Calculated properties

When the band of the bend of CH bonded to two C (the 9th highest in wavenumber of 9 such; one mode per cell) at the reacting site after the step Si-H* + SiPh(OMe)3 → Si-SiPh(OMe)2* + MeOH on H-terminated Si(100)-(2×1) (one H per dimer atom) (1.2 nm² cell) is calculated with PBEsol (remark: not checked against measurements; the product may have lower forms), the infrared intensity (per cell, field normal to the surface) is 15 km/mol.
When the band of the C-H stretch of CH3 bonded to Si (the lower in wavenumber of 2 such; one mode per cell) at the reacting site after the step SiMe3(NMe2) → SiMe3* + NMe2* on clean β-Si₃N₄(0001) slab (1.5 nm² cell) is calculated with r2SCAN+rVV10 (remark: not checked against measurements; the product may have lower forms), the infrared intensity (per cell, field normal to the surface) is 6.9 km/mol.
We ran rev-vdW-DF2 on the band of the Mo-O stretch of O bonded to Mo (one mode per cell) at the reacting site after the step O-MoOCl3* + NH3 → O-MoOCl2(NH2)* + HCl (earlier: MoOCl4 binds at O-H and loses Cl as HCl) on low-cristobalite SiO₂(101) (single-silanol coverage: 4.9 nm⁻²) (1.6 nm² cell) (remark: not checked against measurements; the product may have lower forms) and found that its infrared intensity (per cell, field normal to the surface) is 0.5 km/mol.
We ran PBEsol on the band of the antisymmetric C-H stretch of CH3 bonded to C (4 modes per cell) at the reacting site before the step O-H* + O-SiH2(NEt2)* → (O)2SiH2* + HNEt2 (earlier: SiH2(NEt2)2 binds at O-H and loses NEt2 as HNEt2) on amorphous InGaZnO₄ slab bearing 6.9 OH per square nanometer of surface (1.2 nm² cell) (remark: not checked against measurements; one small patch, and a learned potential made the glass; rough, from few k-points) and found that its infrared intensity (per cell, summed over both in-plane directions) is 45 km/mol.